Calculated properties

| formula | space group | system | method | remark | result | experiment |
|---|---|---|---|---|---|---|
| tungsten molybdenum telluride (WMoTe4) | Pmmn, orthorhombic | nanosheet, 1 monolayer | r2SCAN+rVV10 | - | E_vac − E_VBM 4.95 eV | - |
| VPd3Ni2SiGe2 | Pm, monoclinic | - | GGA-PBEsol | - | density of states within about 0.4 eV of the Fermi energy 0.692 states/eV per atom; spin polarisation of the electronic states near the Fermi level -1.88 %; maximum atom-resolved spin moment 1.002 μB; excess enthalpy over a mechanical mixture of Amm2 VPd3Ni2Si3 and Amm2 VPd3Ni2Ge3 -0.931 meV/atom | - |
| TiAg3 | Pm-3m | (111) surface, 7.1 Å film | GGA-PBEsol | - | net spin moment 0.47 Bohr magnetons per atom | - |
| GeCSi10 | Cm, monoclinic | - | GGA-PBEsol | doubtful: the gap is so narrow that the bands may be inverted | orientationally averaged effective hole mass (harmonic average) 0.237 m_0 | - |
| MgSiN2 | R-3m, rhombohedral | (10-10) face, 6.5 Å thick layer | GGA-PBE | - | E_vac − EF 4.64 eV | - |
| hafnium zirconium oxide (HfZrO4) | Pc, monoclinic | (010) face, 5.0 Å thick layer | LDA | - | E_vac − E_CBM 4.03 eV | - |
| Bi2Te3 | R-3m | sheet, 1 layer | vdW-DF-cx | - | E_vac − E_VBM 5.40 eV | Bi2Te3 (R-3m): ionisation energy = 5.3 eV (photoemission threshold) |
| calcium zinc fluoride (CaZnF4) | Cmmm, orthorhombic | (010) face, 3.5 Å thick layer | PBE0@PBE | - | E_vac − E_VBM 8.91 eV | - |
| Ti3VAl2C2 | P3m1 | Hf substituting for Ti (site 3 of 3), 1 in 12 | PET-OMat-S (machine-learned potential) | - | substitution energy 0.29 eV | - |
| TaNb3AsP3 | Cm, monoclinic | (010) face, 6.7 Å thick layer | GGA-PBE | - | E_vac − EF 4.69 eV | - |
| PbSiGeSn | Pmm2, orthorhombic | - | GGA-PBEsol | - | a 4.342 Å; lattice parameter b 4.334 Å; lattice parameter c 6.160 Å; density ρ 6.110 g/cm³; ⟨dNN⟩ 2.639 Å; average distance between Si and its 4 nearest neighbours 2.644 Å | - |
| MgCdAsCl | P3m1, trigonal | (11-20) face, 8.8 Å thick layer | HSE | doubtful: the cells may differ in a second way, such as a distortion that only some of them made, so their differences needn't come from the stated change | E_vac − E_VBM 5.79 eV | - |